(100)-oriented SrAuCuSi₂ surface (I4̄m2), 4.2 Å film by vdW-DF3-opt2 => work function 3.76 eV
TiIrAu (C2/m), (100) surface, 4.4 Å film by HSE => work function 4.65 eV
(112̄0)-oriented Ir₂PdNi surface (R3̄m), 5.4 Å film by GGA-PBEsol => work function 5.15 eV
(100)-oriented Sr₃Al₂Sn₂ surface (Immm), 4.5 Å film by HSE => work function 2.82 eV